Computed values

According to r²SCAN on HSE06 geometries, the Be–vacancy pair in cubic diamond (C) (charge -2, spin 1, about C3v symmetry, nucleus: C with 4 C at 1.52 to 1.56 Å, 1.52 Å from the atom with the most spin, mean of 3 alike) (remark: in a test radical the isotropic part was over 25% off the all-electron value) has an isotropic ¹³C hyperfine coupling constant of -9.13 MHz and a dipolar part of the ¹³C hyperfine interaction, (A∥ − A_iso)/2 of 0.56 MHz.
At the r²SCAN on HSE06 geometries level, As on Si's site next to Sc on Si's site in 4H-SiC [P63mc] (4H polytype, charge +1, spin 1/2, on the hexagonal site of Si and the quasi-cubic site of Si, about Cs symmetry, nucleus: C with 3 Si at 1.86 to 1.88 Å and 1 Sc at 2.16 Å, with the most spin) (remark: in a test radical the isotropic part was over 25% off the all-electron value) shows an isotropic ¹³C hyperfine coupling constant of 96.9 MHz and a dipolar part of the ¹³C hyperfine interaction, (A∥ − A_iso)/2 of 52.6 MHz.